Computed values

amorphous SiO2 with 4.1 OH per 100 Å² of surface, reaction O-[C8H11O2Si]* + MoO2Cl2 → O-MoOCl2(O[C8H11O2Si])* at a full inhibitor layer of trimethoxy(phenyl)silane (bound by SiPh(OMe)3 + H* → SiC8H11O2* + CH4O; 2.1 per nm²), less one molecule per cell,, surface cell area 1.45 nm², p = 10 Pa by transition-state theory on rev-vdW-DF2//r2SCAN+rVV10 (remark: not checked against measurements; one patch of a glass that a learned potential made; the product can fall back, so it assumes a further step that takes 1 s; the reference layer relaxed to a lower form; the slab has a lower form; with estimated vibrations) => log10 of the net rate per site in s⁻¹, ignoring competing reactions (250 °C) -13.9, log10 of the net rate per site in s⁻¹, ignoring competing reactions (400 °C) -13.9, log10 of the net rate per site in s⁻¹, ignoring competing reactions (550 °C) -13.8